amorphous oxide with a metal composition of In:Ga:Zn = 1:1:4, Zn atom (bonded to 5 O; 2.86 Å from the defect) at interstitial H (charge -1; as a hydroxyl; nearest metals Zn at 2.5 Å, Zn at 2.6 Å, In at 2.7 Å, In at 2.8 Å and Zn at 2.9 Å)
functional: r²SCAN
remark: not checked against measurements; a learned potential made the glass; it may ionize in a larger cell; metals trap two of the electrons, and in HSE06 such forms are almost never as stable as charge +1; without the cell's charged background, about 0.2 eV higher per unit of positive charge; with the core hole its sign may differ
Zn 1s BE shift (initial state only) vs. mean Zn BE of the defect-free film: -0.06 eV
defect-induced initial-state shift in the Zn 1s binding energy of the same atom: -0.08 eV

amorphous oxide with a metal composition of In:Ga:Zn = 2:2:1, O atom (neighbours Ga at 1.81 Å (which has 4 O), Zn at 2.00 Å (5 O), In at 2.16 Å (5 O); 2.41 Å from the defect) at interstitial H (charge -1; as H on metal; nearest metals Zn at 1.6 Å, In at 2.1 Å, Ga at 2.7 Å, In at 2.8 Å and In at 3.3 Å)
functional: LAK on r2SCAN geometries
remark: such values missed their lab check; a learned potential made the glass; usually not the lowest form at this charge; includes a lasting rearrangement of the glass
¹⁷O NMR quadrupolar coupling parameter C_Q: -4.30 MHz
asymmetry ηQ of the quadrupole coupling tensor: 0.24